Computed values

GaAlY$_2$Sc$_4$N$_8$ (space group Fmmm)
functional: PET-OMAD-S (machine-learned potential)
formation energy: -1.61 eV per atom